Simulation summary

We ran GGA-PBEsol on Se on Si's site next to a vacancy of Si in 3C-SiC (F-43m) (in the lowest form on its migration path) (remark: not checked against measurements) and found that its relaxation volume for q = +1, EF at the VBM is -5.9 Å^3 and its relaxation volume (charge state +1, electron reservoir at the CBM) is -6.6 Å^3.